diamond cubic Si [Fd-3m], Pt on Si's site next to interstitial H, charge 0, spin 1/2, about Cs symmetry, nucleus: Si with 4 Si at 2.36 to 2.38 Å, 3.89 Å from the atom with the most spin, mean of 2 alike by HSE => net spin on the atom (in its Voronoi cell) 0.020 electrons, net s spin on the atom (in its PAW sphere) 0.002 electrons, net p spin on the atom (in its PAW sphere) 0.008 electrons
wurtzite GaN with In on 33.3% of the cation sites, stress-free, one quasi-random Ga32In16N48 cell by r²SCAN (remark: not checked against measurements) => electromechanical coupling kt² 2.4 %
(Al,Sc):HfO2, tetragonal P42/nmc, 3.12% Al plus 3.12% Sc cation-site substitution with compensating vacancies on 1.56% of O sites, stress-free, one quasi-random Hf30AlScO63 cell by r²SCAN+rVV10 (remark: the tetragonal cell is distorted, and is tetragonal only on average) => effective coordination number of O 3.3, mean bond length of O 2.116 Å
change from [MoO2F2(H2O)2] (distorted octahedron, spin multiplicity 1) to [MoO2F2(H2O)] (trigonal bipyramid, spin multiplicity 1) in aqueous medium, balanced by liquid water by r²SCAN-D4/SMD//B3LYP-D4 with no outer waters (remark: not checked against measurements) => standard Gibbs energy change at 25 °C 17.0 kJ/mol
Al7BN8 [Cm, #8], interstitial oxygen atom, an ordered alloy by DD-RSH-CAM (remark: a lower state may be missing; the guest may have taken a host atom's site; this method missed its lab check) => transition level above valence band (+2/+1) 1.61 eV, transition level below conduction band (+2/+1) 4.31 eV, transition level above valence band (+1/0) 2.44 eV, transition level below conduction band (+1/0) 3.48 eV, transition level above valence band (0/-2) 3.69 eV, transition level below conduction band (0/-2) 2.22 eV
M-phase (P21/c) HfO2 (100) film with 5 layers of metal ions and vacuum on both sides, bare by HSE06 on r²SCAN+rVV10 geometries (remark: not checked against measurements; the k-mesh can miss a band edge) => electron affinity (from the bulk band edge, face with the higher vacuum level) 3.03 eV, electron affinity (from the bulk band edge, face with the lower vacuum level) 2.75 eV
In-Ga-Zn oxide (amorphous, 4:1:1 metal atomic ratio), O atom (bonded to 2 In and 1 Ga; 2.82 Å from the defect) at interstitial H (charge -1; as a hydroxyl; nearest metals In at 2.4 Å, In at 2.4 Å, In at 2.5 Å, In at 2.9 Å and Ga at 3.0 Å) by r²SCAN (remark: such values missed their lab check; a learned potential made the glass; metals trap two of the electrons, and in HSE06 such forms are almost never as stable as charge +1; includes a lasting rearrangement of the glass) => quadrupole coupling C_Q of ¹⁷O 5.41 MHz, field-gradient asymmetry η 0.15
In-Ga-Zn oxide (amorphous, 1:2:1 metal atomic ratio), 12 O atoms (those within 4 Å of the defect) at an O vacancy (charge +2; the missing O was bonded to 3 Ga; nearest metals Ga at 2.5 Å, Ga at 2.6 Å, Ga at 2.8 Å, Zn at 3.5 Å and Ga at 3.6 Å) by r²SCAN (remark: not checked against measurements; a learned potential made the glass; includes a lasting rearrangement of the glass; without the cell's charged background, about 0.2 eV higher per unit of positive charge) => mean initial-state O 1s binding-energy shift (relative to the same atoms without the defect) 0.05 eV
4H-SiC(0001), otherwise H-terminated, reaction PH2* → PH* + H* (decomposition of an adsorbed fragment; the group's H moves to a surface Si atom that is two bonds from its site) at two neighbouring top atoms (Si-PH2 and bare Si), 0.98 nm² cell by RPBE//r²SCAN+rVV10 (remark: not checked against measurements) => reaction energy -0.25 eV
freestanding (011)-oriented ZrO2 thin film 8 cation layers thick, cut from the ferroelectric orthorhombic Pca2_1 phase, polar axis c, with 3 H2O taken up on each face per 38 Å² cell by PBEsol on r²SCAN+rVV10 geometries (remark: not checked against measurements; includes the effect of the field from its faces' net charge) => excess energy per surface area (mean of both faces, relative to the crystal and free H2O at 0 K) -0.084 J/m², energy relative to the bulk monoclinic (P21/c) phase and free H2O at 0 K 27.4 meV per cation
the gas-phase dissociative ionization e⁻ + RhH(OAc)2 → Rh(OAc)2⁺ + H + 2 e⁻ by PBE0-D3(BJ)//ωB97X-D3(BJ) (remark: not checked against measurements; a ground state's spin is unsure) => thermochemical threshold energy at 0 K 10.99 eV
indium phosphide (InP) [F-43m, #216], in uniaxial strain normal to (111), lateral lattice held by GGA-PBEsol (remark: not checked against measurements) => ideal strength in uniaxial strain (first peak of the true stress) 11.9 GPa, engineering tensile strain at the peak stress 16.1 %
cyclo[CH2CH2CHCHCH] adsorbate on the Ni-terminated δ-Ni2Si(100) facet (axes b < a < c) by RPBE//rev-vdW-DF2 (remark: the same calculation in rev-vdW-DF2 missed its lab check) => formation energy (against CH4(g) and H2(g)) 5.57 eV
α-alumina, pair made of a hafnium substitutional on aluminum and a carbon substitutional on oxygen, charge +1, C1 symmetry by RPBE at r²SCAN's lattice => bond length C-O (at the defect) 1.722 Å
zinc-blende aluminum phosphide, indium substitutional on aluminum, neutral by PBEsol (partly with r²SCAN force constants) + T-matrix and Boltzmann transport (remark: the same calculation in r2SCAN missed its lab check) => threshold defect concentration (lowering the lattice thermal conductivity at 300 K by 10%) 2.3e+18 cm⁻³, threshold defect concentration (lowering the lattice thermal conductivity at 300 K by 50%) 8.9e+19 cm⁻³
O + Ta system (two neutral atoms in free space), lowest electronic state found, relative to the separate atoms by scalar-relativistic PBE0 (remark: not checked against measurements; lacks spin-orbit coupling, which matters here) => interaction energy (1.4 Å apart) -4.145 eV, interaction energy (1.5 Å apart) -6.671 eV